DFT results

* amorphous InGaZnO4 (cooled at 270 K/ps), Ga atom (with a share of the trapped electrons; neighbours O at 1.86, 1.87 and 1.88 Å; nearest metal Zn at 2.54 Å; 1.76 Å from the defect) at an O vacancy (charge 0; the missing O was bonded to 2 Ga and 1 Zn; nearest metals Zn at 1.6 Å, Ga at 1.8 Å, Ga at 1.8 Å, Zn at 3.2 Å and In at 3.4 Å): LAK on r2SCAN geometries (remark: such values missed their lab check; a learned potential made the glass) quadrupole coupling C_Q of ⁷¹Ga -15.5 MHz, field-gradient asymmetry η 0.61